Computed values

Compound	Symmetry	Case	Functional	Remark	Result
WSe2	-	recoiling W atom, 2H polytype, bonded to 6 Se, 150-atom cell at 0 K, at r2SCAN+rVV10's lattice, kicked about 3° off the line of one of its bonds, away from that neighbour, 42° from pointing at a bonded neighbour, 47° from the c axis, on a line that passes 1.4 Å from the Se atom 3.9 Å ahead, one trajectory after a recoil of 24.8 eV	r2SCAN molecular dynamics	-	excess potential energy over the defect-free crystal at t = 9.71 fs 2.74 eV; excess potential energy over the defect-free crystal at t = 14.47 fs 5.44 eV; excess potential energy over the defect-free crystal at t = 19.65 fs 7.91 eV; excess potential energy over the defect-free crystal at t = 28.6 fs 8.57 eV; excess potential energy over the defect-free crystal at t = 42.31 fs 8.50 eV; excess potential energy over the defect-free crystal at t = 64.35 fs 14.32 eV
Sb2Te3	-	recoiling Te atom, tetradymite structure, bonded to 3 Sb, 140-atom cell at 0 K, at r2SCAN+rVV10's lattice, kicked along [0.93 -1 0.07 0.06], 19° from pointing at a bonded neighbour, on a line that passes 1.0 Å from the Sb atom 2.8 Å ahead, one trajectory after a recoil of 18.8 eV	r2SCAN molecular dynamics	-	excess potential energy over the defect-free crystal at t = 886.4 fs 6.14 eV
SiC (carborundum)	No. 186	C recoil, 4H, [0.01 0.04 -0.05 1] PKA from one of the symmetry-inequivalent sites, CN = 4 (Si), 192-atom box, 0 K, E$_{PKA}$ = 67.5 eV, 69° off a NN direction, impact parameter b = 0.1 Å for Si at 3.1 Å downrange, single run	RPBE on r2SCAN geometries	not checked against measurements	trajectory maximum of E$_{pot}$ − E$_{pot}$(perfect crystal) 48.82 eV
AlAs	F-43m	recoiling As atom, bonded to 4 Al, 144-atom cell at 0 K, kicked along [0.32 -0.48 1], 26° from pointing at a bonded neighbour, on a line that passes 1.1 Å from the Al atom 2.2 Å ahead, one trajectory after a recoil of 18.8 eV	r2SCAN molecular dynamics	-	excess potential energy over the defect-free crystal at t = 676.29 fs 9.55 eV; excess potential energy over the defect-free crystal at t = 1012.3 fs 8.87 eV